Simulation summary

LaCuAl6 (P4/mmm, #123) / DFT (r2SCAN) / electrical resistivity of a square nanowire 8 nm wide at 300 K (r2SCAN, with any SOC correction) 44.0 μΩ-cm / Drude momentum relaxation time of electrons at 300 K in r2SCAN, with any spin-orbit coupling correction included 15.7 fs / Ziman resistivity ρe-ph at T = 77 K (r²SCAN plus SOC correction, if any) 3.59 μΩ-cm / plasma frequency (r2SCAN, with any SOC correction) 3.69 eV / temperature coefficient of resistivity (TCR) due to electron-phonon scattering at 300 K 0.372 % per K / ρ_max/ρ_min over directions (r2SCAN, SOC-corrected where applicable) 1.64
Ag2HgSnTe2S2 (C2, #5), (001) facet / DFT (r2SCAN) / surface energy per unit area 0.25 J m⁻²
TlTiSbO6 (P312, #149), (0001) facet / r²SCAN+U+rVV10 / IP 7.62 eV
Mn3GeC (I4/mcm) / r²SCAN, for the best-conducting or the mean polarisation (remark: above a zero of ε1 at 0.29 eV that is too damped to count) / lowest plasmon energy (best-conducting or mean polarization) 19.39 eV
Heusler Rh2MnGe / phonons alone in PBEsol, with the spins held in order, at 300 K / electronic mean free path ℓ (300 K, phonon scattering only) 7.9 nm / phonon contribution to the electrical resistivity at 300 K 23.58 μΩ-cm
argutite (germanium(IV) oxide), (310) facet / DFT (r2SCAN) / surface energy per unit area 1.41 J m⁻²
chalcopyrite cadmium silicon diarsenide, temperature: 300, grain: 20, mass of: Cd, mass: 24.3 / Boltzmann equation in r²SCAN+rVV10, with Cd's mass set to 24.3 / wave-like tunneling fraction of the lattice thermal conductivity at 300 K from the Boltzmann transport equation in r2SCAN with the mass of one element altered 1.00 % / four-phonon scattering fraction for heat-carrying modes at 300 K from the Boltzmann transport equation with r2SCAN and an altered atomic mass for one element 16.0 % / mean free path Λ50 at which the normalized cumulative κ_lat reaches 0.5 (r²SCAN BTE, one element's mass modified, T = 300 K) 181.0 nm / lattice thermal conductivity along the a axis at 300 K from the Boltzmann transport equation in r2SCAN with the atomic mass of one element changed 16.31 W/m-K / b-axis lattice thermal conductivity at 300 K (BTE, r2SCAN) with the atomic mass of one element changed 16.31 W/m-K / c-axis lattice thermal conductivity at 300 K from the Boltzmann transport equation in r2SCAN with the atomic mass of one element altered 13.81 W/m-K
AgPd3S4 (P42/m) / r²SCAN+rVV10 / volume per atom 18.1 Å³ per atom